optB88-vdW//rev-vdW-DF2 predicts that the elementary step Ti(C6H6)2* → Ti(C6H6)* + C6H6* on Al-terminated γ-phase TiAl(110) (remark: the same calculation in rev-vdW-DF2 missed its lab check; the saddle is mainly another motion than the bond's breaking) has a forward activation barrier from the adsorbed reactant of 1.06 eV and an E_TS relative to the gas-phase reactant of 0.23 eV. r2SCAN gives a Zn atom (neighbours O at 1.89, 1.97 and 2.02 Å; H at 1.65 Å; nearest metal Ga at 3.16 Å; 1.65 Å from the defect) at interstitial H (charge -1; as H on metal; nearest metals Zn at 1.7 Å, In at 1.9 Å, Ga at 3.1 Å, Ga at 3.4 Å and Zn at 3.4 Å) in low-density amorphous InGaZnO4 (5.53 g/cm³) (remark: not checked against measurements; a learned potential made the glass; usually not the lowest form at this charge; without the cell's charged background, about 0.2 eV higher per unit of positive charge; with the core hole its sign may differ) an initial-state ΔBE(Zn 1s) vs. the Zn mean in the defect-free film of 0.10 eV and a change in the atom's initial-state Zn 1s binding energy on introducing the defect of -0.02 eV. r2SCAN predicts that hydrogen in an interstitial position complexed with a titanium substitutional on silicon (H(i)–Ti(Si)) in beta-Si3N4 (charge +1, C1 symmetry, local vibrational mode: the 3rd highest of 4, a bend or wag of H across its bond to N) has a harmonic ¹⁴N → ¹⁵N isotope shift for an N atom 1.07 Å from the defect H atom of -2.1 cm^-1. PBEsol gives substitutional Cu on the Mo site at the 1/2⟨111⟩ edge dislocation in Mo (space group No. 229) (1/2⟨111⟩(110) slip system, dislocation line along ⟨112⟩, one defect every 7.7 Å along the dislocation) (remark: the same calculation in r2SCAN missed its lab check in other metals) an E_b to the dislocation, positive if attractive of 1.16 eV. B3LYP-D4/C-PCM with 12 explicit outer waters gives the H2PO2⁻ anion in water (singlet; ligand, in any protonation state: hypophosphite) an avg. no. of H-bonds donated to outer H₂O of 0.0 and a mean count of accepted hydrogen bonds from outer-sphere water of 6. r2SCAN gives an oxygen-site vacancy complexed with a boron substitutional on silicon (V(O)–B(Si)) in α-quartz SiO2 (spin magnetic moments of 0 and 1 μB in charge states +1 and 0, respectively, metastable in charge state +1) (remark: such values missed their lab check) a Franck–Condon relaxation energy in charge state +1 after a vertical transition from charge state 0 of 2.12 eV and a Franck–Condon relaxation energy in charge state 0 after a vertical transition from charge state +1 of 2.78 eV. r2SCAN predicts that monoclinic (P21/c) HfO2 with Y on 6.25% of the cation sites and Nb on 6.25% of the cation sites (stress-free, one quasi-random Hf28Y2Nb2O64 cell) (remark: not checked against measurements) has a calculated band-gap energy (counting any defect levels) of 3.44 eV. r²SCAN+rVV10 gives wurtzite AlN with Ca on 16.7% of the cation sites and Si on 16.7% of the cation sites ((0001) film at +3% biaxial strain, one quasi-random Al32Ca8Si8N48 cell) (remark: not checked against measurements) a unit-cell dimension a of 3.276 Å and a c-axis lattice parameter of 4.970 Å.